Computed values

| formula | space group | system | method | average outward breathing displacement of the defect's nearest neighbours [Å] | maximum atomic displacement in the host lattice [Å] |
|---|---|---|---|---|---|
| ordered Mg0.5Zn0.5Co2S4 | F-43m | neutral sulfur vacancy (V_{S}) (next to 3 Co and 1 Mg), cell size N_atoms = 28 | DFT (r2SCAN) | -0.102 | 0.418 |
| SrB2PbO6 | R-3 | neutral strontium vacancy (V_{Sr}), cell size N_atoms = 40 | DFT (r2SCAN) | 0.051 | 0.062 |